## cubic ordered Ga0.75Al0.25P [P-43m], niobium atom occupying an aluminum lattice site (Nb(Al)), ordered phase of the alloy
HSE06 hybrid DFT results
d_min(Nb–P), q = +1: 2.42 Å
Nb off-site displacement, q = +1: 0.02 Å
d_min(Nb–P), q = 0: 2.44 Å
Nb off-site displacement, q = 0: 0.01 Å
d_min(Nb–P), q = -1: 2.44 Å
Nb off-site displacement, q = -1: 0.14 Å